First-principles data

1. (11$\bar{2}$0) face of alpha-AlF$_{3}$, reaction Al* + F* + Hhfac(g) → Al(hfac)* + HF(g) at a top Al atom (originally bonded to 5 F), 1.39 nm² slab cell: rev-vdW-DF2//r2SCAN+rVV10 (remark: not checked against measurements) reaction energy of the ligand's uptake -1.00 eV
2. β-ZrF$_{4}$ (100) surface, reaction Zr* + F* + H2(g) → ZrH* + HF(g) at a top Zr atom (originally bonded to 6 F), 1.54 nm² slab cell: rev-vdW-DF2//r2SCAN+rVV10 (remark: not checked against measurements) reaction energy of the ligand's uptake 2.21 eV
3. In$_{2}$O$_{3}$(111) (bixbyite, Ia-3, fluorinated surface, 3.4 F/nm²), reaction In(OCH3)2* + F* + CH3OH(g) → In(OCH3)3* + HF(g) at a top In atom (originally bonded to 3 O and 3 F), 1.78 nm² slab cell: ωB97M-V//r2SCAN+rVV10 (remark: not checked against measurements) reaction energy of the ligand's uptake 0.15 eV
4. HfF$_{4}$(100), reaction Hf(PMe3)* + PMe3(g) → Hf(PMe3)2* at a top Hf atom (originally bonded to 6 F), 1.52 nm² slab cell: rev-vdW-DF2//r2SCAN+rVV10 (remark: not checked against measurements; a state may be metastable) reaction energy of the ligand's uptake -0.15 eV
5. GaF3(01-12) at its fivefold site, reaction Ga(CH3)2* + F* + Al(CH3)3(g) → Ga(CH3)3* + AlF(CH3)2(g) at a top Ga atom (originally bonded to 5 F), 2.01 nm² cell: HSE06-D3(BJ)//r2SCAN+rVV10 (remark: not checked against measurements; a state may be metastable) reaction energy of the ligand's uptake -0.11 eV
6. fluorine-passivated wurtzite ZnO(10$\bar{1}$0) with 11.9 fluorine atoms per nm², reaction Zn* + F* + CH3SH(g) → Zn(SCH3)* + HF(g) at a top Zn atom (originally bonded to 4 F and 1 O), 1.34 nm² slab cell: r2SCAN+rVV10 (remark: not checked against measurements; the surface is metastable, as it has a lower form) reaction energy of the ligand's uptake -0.66 eV
7. amorphous HfO$_{2}$ with 6.7×10¹⁴ F atoms/cm², reaction Hf(OCH3)3* + F* + Si(CH3)3(OCH3)(g) → Hf(OCH3)4* + SiF(CH3)3(g) at a top Hf atom (originally bonded to 5 F and 1 O), 1.19 nm² slab cell: ωB97M-V//r2SCAN+rVV10 (remark: not checked against measurements; one patch of a glass that a learned potential made; the surface is metastable, as it has a lower form) reaction energy of the ligand's uptake -0.27 eV
8. LaF$_{3}$(0001), reaction La* + F* + H(Me2amd)(g) → La(Me2amd)* + HF(g) (Me2amd = N,N'-dimethylacetamidinate) at a top La atom (originally bonded to 9 F), 1.33 nm² slab cell: rev-vdW-DF2//r2SCAN+rVV10 (remark: not checked against measurements) reaction energy of the ligand's uptake 0.93 eV